| Compound | Case | Method | Remark | Reaction energy for uptake of the ligand [eV] |
|---|---|---|---|---|
| amorphous Al$_2$O$_3$ at zero adsorbate coverage | reaction Al(CH3COO)2* + CH3COOH(g) → Al(CH3COO)3* + H* (on O) at a top Al atom (originally bonded to 3 O), 1.11 nm^2 surface supercell | RPBE//r2SCAN+rVV10 | not checked against measurements; one patch of a glass that a learned potential made | -0.36 |